Computed values

1. W2Rh3Zn (No. 123), neutral antisite tungsten on the zinc sublattice (W_{Zn}), vs. pure elements, 24 atoms/cell: DFT-r2SCAN (remark: doubtful) ΔEf 1.29 eV
2. Sr2Ca2Mg (No. 139): PET-OMAD-S (machine-learned potential) K0 16 GPa